Simulation summary

Calculations on the band of the symmetric C-H stretch of CH3 bonded to N (3 modes per cell) at the reacting site after the step Si-H* + Hf(NEtMe)4 → Si-Hf(NEtMe)3* + HNEtMe on hydrogen-terminated silicon (100)-(2×1) with one hydrogen atom at each end of every dimer (in-plane cell area of 1.2 nm²) with DFT (PBEsol) (remark: the product may have lower forms) yield a ⟨d⟩ of the stretching bonds of 1.112 Å.
With rev-vdW-DF2, we obtain for the band of the Si-O stretch of OH bonded to Si (mixed with the motion of the slab's own bonds; the higher in wavenumber of 2 such; one mode per cell) at the reacting site after the step O-H* + MoOCl4 → O-MoOCl3* + HCl on α-cristobalite SiO2(101) surface with 4.9 single silanol groups per nm² (in-plane cell area of 1.6 nm²) (remark: the product may have lower forms) a ⟨d⟩ of the stretching bonds of 1.631 Å.